Relaxed structures from a DFT study of these cases:
- a parallel bilayer of GaSe in AbbA BccB stacking; at +2% biaxial strain, sites lettered from the bottom, anions in capitals
- a parallel bilayer of GaSe midway between AbbA BccB and AbbA CaaC stacking; at +2% biaxial strain, sites lettered from the bottom, anions in capitals
- a parallel bilayer of GaSe in AbbA AbbA stacking; at +2% biaxial strain, sites lettered from the bottom, anions in capitals
- a parallel bilayer of GaSe sliding from AbbA BccB to AbbA CaaC stacking; at +2% biaxial strain, sites lettered from the bottom, anions in capitals
- a parallel bilayer of GaSe with its upper layer shifted 1/6 of the cell's long diagonal from AbbA AbbA stacking; at +2% biaxial strain, sites lettered from the bottom, anions in capitals
- a parallel bilayer of GaSe with its upper layer shifted 5/12 of the cell's long diagonal from AbbA AbbA stacking; at +2% biaxial strain, sites lettered from the bottom, anions in capitals

They can include metastable forms, forms that only their symmetry keeps from distorting, and reference structures, such as a clean host or a free molecule. Many lattices were held, and may come from another functional.

A free-standing sheet (2 Ga and 2 Se atoms), relaxed in r2SCAN+rVV10:
4
Lattice="3.3133 -1.913 0 3.3133 1.913 0 0 0 19" pbc="T T F"
Se 0 0 7.153
Ga 2.209 0 8.282
Ga 2.209 0 10.718
Se 0 0 11.847

A free-standing sheet (4 Ga and 4 Se atoms), relaxed in r2SCAN+rVV10:
8
Lattice="3.3133 -1.913 0 3.3133 1.913 0 0 0 27" pbc="T T F"
Se 0 0 6.817
Ga 2.209 0 7.946
Ga 2.209 0 10.381
Se 0 0 11.511
Se 0 0 15.489
Ga 2.209 0 16.619
Ga 2.209 0 19.054
Se 0 0 20.183

A free-standing sheet (4 Ga and 4 Se atoms), relaxed in r2SCAN+rVV10 with the layers' lateral shift held:
8
Lattice="3.3133 -1.913 0 3.3133 1.913 0 0 0 27" pbc="T T F"
Se 0.011 0 6.974
Ga 2.22 0 8.102
Ga 2.2 0 10.537
Se 6.613 0 11.667
Se 1.118 0 15.333
Ga 3.321 0 16.463
Ga 3.303 0 18.898
Se 1.094 0 20.026

A free-standing sheet (4 Ga and 4 Se atoms), relaxed in r2SCAN+rVV10:
8
Lattice="3.3133 -1.913 0 3.3133 1.913 0 0 0 27" pbc="T T F"
Se 0 0 7.172
Ga 2.209 0 8.301
Ga 2.209 0 10.736
Se 0 0 11.864
Se 2.209 0 15.136
Ga 4.418 0 16.264
Ga 4.418 0 18.699
Se 2.209 0 19.828

A free-standing sheet (4 Ga and 4 Se atoms), relaxed in r2SCAN+rVV10 with the layers' lateral shift held:
8
Lattice="3.3133 -1.913 0 3.3133 1.913 0 0 0 27" pbc="T T F"
Se 6.621 0 7.137
Ga 2.203 0 8.265
Ga 2.215 0 10.701
Se 0.006 0 11.829
Se 2.756 0 15.171
Ga 4.969 0 16.299
Ga 4.973 0 18.735
Se 2.764 0 19.863

A free-standing sheet (4 Ga and 4 Se atoms), relaxed in r2SCAN+rVV10 with the layers' lateral shift held:
8
Lattice="3.3133 -1.913 0 3.3133 1.913 0 0 0 27" pbc="T T F"
Se 6.625 0 7.112
Ga 2.207 0 8.24
Ga 2.212 0 10.675
Se 0.001 0 11.804
Se 3.314 0 15.196
Ga 5.525 0 16.325
Ga 5.52 0 18.76
Se 3.312 0 19.888

A free-standing sheet (2 Ga and 2 Se atoms), relaxed in r2SCAN+rVV10:
4
Lattice="3.2901 -1.913 0 3.2901 1.913 0 0 0 19" pbc="T T F"
Se 6.578 0 7.148
Ga 2.195 0 8.283
Ga 2.195 0 10.717
Se 6.578 0 11.852

A free-standing sheet (2 Ga and 2 Se atoms), relaxed in r2SCAN+rVV10:
4
Lattice="3.3365 -1.913 0 3.3365 1.913 0 0 0 19" pbc="T T F"
Se 0.002 0 7.159
Ga 2.223 0 8.282
Ga 2.223 0 10.718
Se 0.002 0 11.841

A free-standing sheet (2 Ga and 2 Se atoms), relaxed in rev-vdW-DF2:
4
Lattice="3.3414 -1.9292 0 3.3414 1.9292 0 0 0 19" pbc="T T F"
Se 0 0 7.123
Ga 2.228 0 8.272
Ga 2.228 0 10.728
Se 0 0 11.877

A free-standing sheet (4 Ga and 4 Se atoms), relaxed in rev-vdW-DF2:
8
Lattice="3.3414 -1.9292 0 3.3414 1.9292 0 0 0 27" pbc="T T F"
Se 0 0 6.812
Ga 2.228 0 7.961
Ga 2.228 0 10.416
Se 0 0 11.567
Se 0 0 15.433
Ga 2.228 0 16.584
Ga 2.228 0 19.039
Se 0 0 20.188

A free-standing sheet (4 Ga and 4 Se atoms), relaxed in rev-vdW-DF2 with the layers' lateral shift held:
8
Lattice="3.3414 -1.9292 0 3.3414 1.9292 0 0 0 27" pbc="T T F"
Se 0.014 0 6.956
Ga 2.241 0 8.104
Ga 2.216 0 10.56
Se 6.667 0 11.711
Se 1.129 0 15.289
Ga 3.351 0 16.44
Ga 3.329 0 18.896
Se 1.101 0 20.044

A free-standing sheet (4 Ga and 4 Se atoms), relaxed in rev-vdW-DF2:
8
Lattice="3.3414 -1.9292 0 3.3414 1.9292 0 0 0 27" pbc="T T F"
Se 0 0 7.164
Ga 2.228 0 8.312
Ga 2.228 0 10.767
Se 0 0 11.918
Se 2.228 0 15.083
Ga 4.455 0 16.232
Ga 4.455 0 18.688
Se 2.228 0 19.836

A free-standing sheet (4 Ga and 4 Se atoms), relaxed in rev-vdW-DF2 with the layers' lateral shift held:
8
Lattice="3.3414 -1.9292 0 3.3414 1.9292 0 0 0 27" pbc="T T F"
Se 6.676 0 7.123
Ga 2.22 0 8.271
Ga 2.235 0 10.727
Se 0.007 0 11.877
Se 2.779 0 15.123
Ga 5.011 0 16.273
Ga 5.016 0 18.728
Se 2.788 0 19.877

A free-standing sheet (4 Ga and 4 Se atoms), relaxed in rev-vdW-DF2 with the layers' lateral shift held:
8
Lattice="3.3414 -1.9292 0 3.3414 1.9292 0 0 0 27" pbc="T T F"
Se 6.68 0 7.099
Ga 2.224 0 8.247
Ga 2.232 0 10.703
Se 0.001 0 11.853
Se 3.343 0 15.147
Ga 5.574 0 16.297
Ga 5.566 0 18.753
Se 3.338 0 19.901

A free-standing sheet (2 Ga and 2 Se atoms), relaxed in rev-vdW-DF2:
4
Lattice="3.3181 -1.9292 0 3.3181 1.9292 0 0 0 19" pbc="T T F"
Se 6.634 0 7.118
Ga 2.214 0 8.273
Ga 2.214 0 10.727
Se 6.634 0 11.882

A free-standing sheet (2 Ga and 2 Se atoms), relaxed in rev-vdW-DF2:
4
Lattice="3.3648 -1.9292 0 3.3648 1.9292 0 0 0 19" pbc="T T F"
Se 0.002 0 7.129
Ga 2.241 0 8.272
Ga 2.241 0 10.728
Se 0.002 0 11.871

A free-standing sheet (2 Ga and 2 Se atoms), relaxed in optB86b-vdW:
4
Lattice="3.3331 -1.9244 0 3.3331 1.9244 0 0 0 19" pbc="T T F"
Se 0 0 7.123
Ga 2.222 0 8.275
Ga 2.222 0 10.725
Se 0 0 11.877

A free-standing sheet (4 Ga and 4 Se atoms), relaxed in optB86b-vdW:
8
Lattice="3.3331 -1.9244 0 3.3331 1.9244 0 0 0 27" pbc="T T F"
Se 0 0 6.82
Ga 2.222 0 7.972
Ga 2.222 0 10.422
Se 0 0 11.575
Se 0 0 15.425
Ga 2.222 0 16.578
Ga 2.222 0 19.028
Se 0 0 20.18

A free-standing sheet (4 Ga and 4 Se atoms), relaxed in optB86b-vdW with the layers' lateral shift held:
8
Lattice="3.3331 -1.9244 0 3.3331 1.9244 0 0 0 27" pbc="T T F"
Se 0.015 0 6.96
Ga 2.237 0 8.111
Ga 2.209 0 10.561
Se 6.649 0 11.715
Se 1.127 0 15.285
Ga 3.343 0 16.439
Ga 3.32 0 18.889
Se 1.098 0 20.04

A free-standing sheet (4 Ga and 4 Se atoms), relaxed in optB86b-vdW:
8
Lattice="3.3331 -1.9244 0 3.3331 1.9244 0 0 0 27" pbc="T T F"
Se 0 0 7.164
Ga 2.222 0 8.315
Ga 2.222 0 10.766
Se 0 0 11.918
Se 2.222 0 15.083
Ga 4.444 0 16.234
Ga 4.444 0 18.685
Se 2.222 0 19.835

A free-standing sheet (4 Ga and 4 Se atoms), relaxed in optB86b-vdW with the layers' lateral shift held:
8
Lattice="3.3331 -1.9244 0 3.3331 1.9244 0 0 0 27" pbc="T T F"
Se 6.659 0 7.123
Ga 2.214 0 8.274
Ga 2.23 0 10.724
Se 0.008 0 11.877
Se 2.771 0 15.123
Ga 4.998 0 16.276
Ga 5.003 0 18.726
Se 2.781 0 19.877

A free-standing sheet (4 Ga and 4 Se atoms), relaxed in optB86b-vdW with the layers' lateral shift held:
8
Lattice="3.3331 -1.9244 0 3.3331 1.9244 0 0 0 27" pbc="T T F"
Se 6.663 0 7.1
Ga 2.219 0 8.251
Ga 2.227 0 10.702
Se 0.001 0 11.855
Se 3.335 0 15.145
Ga 5.56 0 16.298
Ga 5.552 0 18.749
Se 3.33 0 19.9

A free-standing sheet (2 Ga and 2 Se atoms), relaxed in optB86b-vdW:
4
Lattice="3.3098 -1.9244 0 3.3098 1.9244 0 0 0 19" pbc="T T F"
Se 6.617 0 7.118
Ga 2.209 0 8.275
Ga 2.209 0 10.725
Se 6.617 0 11.882

A free-standing sheet (2 Ga and 2 Se atoms), relaxed in optB86b-vdW:
4
Lattice="3.3564 -1.9244 0 3.3564 1.9244 0 0 0 19" pbc="T T F"
Se 0.002 0 7.129
Ga 2.236 0 8.275
Ga 2.236 0 10.725
Se 0.002 0 11.871

A free-standing sheet (2 Ga and 2 Se atoms), relaxed in LDA:
4
Lattice="3.2741 -1.8903 0 3.2741 1.8903 0 0 0 19" pbc="T T F"
Se 0 0 7.164
Ga 2.183 0 8.297
Ga 2.183 0 10.703
Se 0 0 11.836

A free-standing sheet (4 Ga and 4 Se atoms), relaxed in LDA:
8
Lattice="3.2741 -1.8903 0 3.2741 1.8903 0 0 0 27" pbc="T T F"
Se 0 0 6.911
Ga 2.183 0 8.043
Ga 2.183 0 10.45
Se 0 0 11.585
Se 0 0 15.415
Ga 2.183 0 16.55
Ga 2.183 0 18.957
Se 0 0 20.089

A free-standing sheet (4 Ga and 4 Se atoms), relaxed in LDA with the layers' lateral shift held:
8
Lattice="3.2741 -1.8903 0 3.2741 1.8903 0 0 0 27" pbc="T T F"
Se 0.01 0 7.059
Ga 2.193 0 8.191
Ga 2.174 0 10.598
Se 6.537 0 11.733
Se 1.102 0 15.267
Ga 3.28 0 16.402
Ga 3.266 0 18.809
Se 1.083 0 19.941

A free-standing sheet (4 Ga and 4 Se atoms), relaxed in LDA:
8
Lattice="3.2741 -1.8903 0 3.2741 1.8903 0 0 0 27" pbc="T T F"
Se 0 0 7.309
Ga 2.183 0 8.44
Ga 2.183 0 10.847
Se 0 0 11.982
Se 2.183 0 15.019
Ga 4.365 0 16.152
Ga 4.365 0 18.559
Se 2.183 0 19.691

A free-standing sheet (4 Ga and 4 Se atoms), relaxed in LDA with the layers' lateral shift held:
8
Lattice="3.2741 -1.8903 0 3.2741 1.8903 0 0 0 27" pbc="T T F"
Se 6.54 0 7.262
Ga 2.175 0 8.394
Ga 2.191 0 10.801
Se 0.008 0 11.936
Se 2.723 0 15.064
Ga 4.91 0 16.199
Ga 4.914 0 18.606
Se 2.732 0 19.738

A free-standing sheet (4 Ga and 4 Se atoms), relaxed in LDA with the layers' lateral shift held:
8
Lattice="3.2741 -1.8903 0 3.2741 1.8903 0 0 0 27" pbc="T T F"
Se 6.545 0 7.228
Ga 2.179 0 8.359
Ga 2.188 0 10.767
Se 0.002 0 11.902
Se 3.276 0 15.098
Ga 5.462 0 16.233
Ga 5.453 0 18.641
Se 3.271 0 19.772

A free-standing sheet (2 Ga and 2 Se atoms), relaxed in LDA:
4
Lattice="3.2512 -1.8903 0 3.2512 1.8903 0 0 0 19" pbc="T T F"
Se 6.5 0 7.158
Ga 2.17 0 8.297
Ga 2.17 0 10.703
Se 6.5 0 11.842

A free-standing sheet (2 Ga and 2 Se atoms), relaxed in LDA:
4
Lattice="3.297 -1.8903 0 3.297 1.8903 0 0 0 19" pbc="T T F"
Se 0.002 0 7.171
Ga 2.196 0 8.296
Ga 2.196 0 10.704
Se 0.002 0 11.829

A free-standing sheet (4 Ga and 4 Se atoms), relaxed in r2SCAN+rVV10 with the layers' lateral shift held:
8
Lattice="3.3133 -1.913 0 3.3133 1.913 0 0 0 27" pbc="T T F"
Se 3.312 1.901 7.052
Ga 2.207 -0.012 8.181
Ga 2.211 0.009 10.616
Se 3.314 -1.898 11.745
Se 3.314 0.463 15.255
Ga 5.525 0.469 16.384
Ga 5.521 0.49 18.819
Se 3.312 0.49 19.948
